Simulation summary

Ga2AlAs2Sb [Imm2, orthorhombic]; LDA; computed smallest direct gap 0.469 eV
SrSnZr2O6 [P4/mmm, tetragonal]; GW (G₀W₀@PBE); computed smallest direct gap 3.888 eV
W2SSe3 [P3m1]; LDA; computed smallest direct gap 1.374 eV
Ga3Al2As2Sb3 [Imm2, orthorhombic], +5.4% shear, axes [001] and [010]; HSE06@PBE; computed smallest direct gap 0.763 eV